DFT results

Formula  System  Theory  Minimum B-Mo distance [Å]  B solute Bader net charge [e]  Expansion normal to the boundary relative to the clean boundary [Å]
B at the (310)[001] Σ5 STGB of bcc Mo  interstitial, 1.27 solute atoms/nm²  r2SCAN meta-GGA  2.26  -1.13  0.05